Calculated properties

Compound, Space group, System, Theory, Computed smallest direct gap [eV], measured
cubic BaCl2, Fm-3m, -, r2SCAN+D3(BJ), 6.052, -
NaICl2, "R-3m, No. 166", -, PBEsol+D3(BJ), 2.195, -
defect chalcopyrite zinc indium telluride, -, +1% (001) biaxial strain, HSE06@PBE, 1.653, unstrained ZnIn2Te4 (I-4): smallest direct gap 1.87 eV (reflectivity)
α-gallium(III) oxide, -, +1% [0001] uniaxial strain, LDA, 2.996, "unstrained Ga2O3 (α (corundum), R-3c): smallest direct gap 5.3 eV"
rock salt sodium bromide, -, -, GW (G₀W₀@LDA), 6.519, "band gap 7.5 eV (NaCl structure, approximate value)"
Ca2SrP2O8, R-3m, +3.6% uniaxial strain along [0001], HSE06@PBE, 7.341, -
ZnSO4, F-43m, -, PBEsol, 4.522, -
Mo4SeTe7, "Pm, No. 6", +1.5% (001) biaxial strain, LDA, 0.806, -